With r²SCAN+rVV10, we obtain for SrAg5(10-10) covered by In(101), lattice match 2 a work of separation of 1.45 J/m², a shortest distance across of 2.87 Å and a contact potential of -0.212 eV. Calculations on MgH2(110) covered by CsS(101) with r²SCAN+rVV10 yield a work of separation of 0.328 J/m², a shortest distance across of 2.56 Å and an interface dipole of -2.84 eV. Calculations on Fdd2 Ag2O3(010) on I-42d CuGaS2(110) with r²SCAN+rVV10 yield a work of separation of 2.28 J/m², a shortest distance across of 1.87 Å and an interface dipole of 0.794 eV. With r²SCAN+rVV10, we obtain for P6222 NbGe2(0001) on Pm-3m LaPd3(111) a work of separation of 2.70 J/m², a shortest distance across of 2.44 Å and a contact potential of 0.688 eV. With r²SCAN+rVV10, we obtain for P-4m2 HgCdTe2(001) [zincblende (100)] on Pm-3m BaSnO3(100) a work of separation of 0.507 J/m², a shortest distance across of 2.20 Å and an interface dipole of 0.335 eV. Calculations on Fm-3m Ir(110) on P-4m2 InGaP2(112) [zincblende (110)], fit 3 with r²SCAN+rVV10 (remark: this method failed a lab check: work of separation) yield a work of separation of 3.88 J/m². Calculations on Ta(110) on Ta2C(01−12) (anti-CdI2 structure) with r²SCAN+rVV10 yield a work of separation of 4.22 J/m², a work of adhesion (at most twice the metal's surface energy) of 4.22 J/m², a contact angle of 61.5 degrees and a spacing of 1.95 Å. With r²SCAN+rVV10, we obtain for KDyS2(10-14) covered by HfSe2(0001) a work of separation of 0.308 J/m², a shortest distance across of 3.23 Å and an interface dipole of 0.326 eV. Calculations on Bi2Te2Se(0001) covered by Mo(111) with r²SCAN+rVV10 (remark: this method failed a lab check: work of separation) yield a work of separation of 1.97 J/m². Calculations on rhombohedral Al2O3(01-12) covered by Lu2Ti2O7(100) with r²SCAN+rVV10 yield a work of separation of 1.69 J/m², a shortest distance across of 1.80 Å and an interface dipole of 0.373 eV. Calculations on MgO(100) covered by AlInP2(100) [zincblende (110)] with r²SCAN+rVV10 yield a work of separation of 0.579 J/m², a shortest distance across of 1.89 Å and an interface dipole of 2.45 eV. Calculations on Au(111) covered by Ti3SiC2(0001) with r²SCAN+rVV10 yield a work of separation of 4.25 J/m², a shortest distance across of 2.63 Å and a contact potential of -0.383 eV.